DFT results

When tetragonal CrInFCl2 (#123) is calculated with vdW-DF2, the net magnetic moment μ is 0.80 μB/atom.

We ran DFT-r2SCAN on MnCrB2 (P2/c) (2 + 2 superlattice) and found that its net magnetic moment μ is 0.62 μB/atom.

When tetragonal AuFeY2 (#123) is calculated with LDA (VWN) (remark: doubtful), the net magnetic moment μ is 0.00 μB/atom.

We ran v2-sregTM on tetragonal Cu3Co (#139) and found that its net magnetic moment μ is 0.39 μB/atom.